First-principles data

SnSi4O9 (C2) by HISS → calculated band gap 4.87 eV
ScGe3O6H3 (R3m), at p = 1.5 GPa by PBE0 → calculated band gap 3.63 eV
Si7C3 (Cm) by r²SCAN → calculated band gap 0.00 eV
VCuTe2 (P21/m), up-up-down-down antiferromagnetic order by HSE → calculated band gap 0.00 eV
NbSn2S6 (C2/m) by r2SCAN+D3(BJ) → calculated band gap 0.00 eV
SnSi2O6 (C222), at p = 5 GPa by r2SCAN0 → calculated band gap 6.41 eV
Hf2SnS4Se2 (P3m1), at p = 1 GPa by HSE12s → calculated band gap 1.25 eV
CrB-type scandium monosilicide, +2% (100) biaxial strain by HSE → calculated band gap 0.00 eV [measured: unstrained ScSi (Cmcm): band gap 0 eV (metallic, no gap)]
YSi3 (Cmcm), at 2 GPa by HISS → calculated band gap 0.00 eV
AuCu2Li (I-4m2), at the lattice parameters of AuCu2Mg by r2SCAN+SOC → calculated band gap 0.00 eV
TiSn2NbSe8 (P3m1) by optB88-vdW → calculated band gap 0.00 eV
h-boron nitride by HSE06@PBE → calculated band gap 4.81 eV [measured: band gap 5.95 eV (hexagonal, single crystal, direct, estimated from experiment)]